Computed values

InGaZnO4 (P2/m), Ga on Zn's site next to a vacancy of O, with its cations ordered, on the O site with 3 In + 1 Zn neighbours at a mean 2.12 Å, net spin 0 μB at charge +3 and 1 μB at charge +2; r2SCAN + one-dimensional multiphonon theory with HSE06 coupling (remark: one charge is never the lowest (negative U); the pair isn't bound at some charges; the repulsion is overstated; such values missed their lab check badly, and real capture can be far faster); direct non-radiative multiphonon capture cross-section for holes at 300 K, defect initially in charge state +2: 7.2e-24 cm²
α-cristobalite SiO2(101) with 4.9 single silanols per nm², reaction Hf-O-H* + Hf(NMe2)4 → Hf-O-Hf(NMe2)3* + HNMe2 (next cycle's ligand exchange; following O-H* + HfCl4 → O-HfCl3* + HCl and then O-HfCl3* + H2O → O-HfCl2(OH)* + HCl and then O-HfCl2(OH)* + H2O → O-HfCl(OH)2* + HCl and then O-HfCl(OH)2* + H2O → O-Hf(OH)3* + HCl; the grafted Hf is bonded to one O and one OH of the surface), 1.63 nm² cell; rev-vdW-DF2//r2SCAN+rVV10 (remark: not checked against measurements); E_ads before reaction (negative = bound): -1.82 eV; energy change from the separated reactants to the separated products, at the energetically preferred site found: -1.51 eV